Simulation summary

- CaGa2As2 [R-3m], (10-14) surface, ending in Ga over CaAs2: r²SCAN outward displacement of the outermost Ga atoms relative to the slab centre -0.54 Å